Simulation summary

With an independent-particle absorption spectrum (r²SCAN, shifted to G0W0's gap), we obtain for CaDy14ZrSe6S18 [C2, No. 5] (gap: G0W0, wavelength: 589, thickness: 500) (remark: 4f levels left out) a theoretical height of the onset of absorption above the band gap of 0.96 eV, a refractive index at 589 nm of 2.49 and a birefringence at 589 nm of 0.125.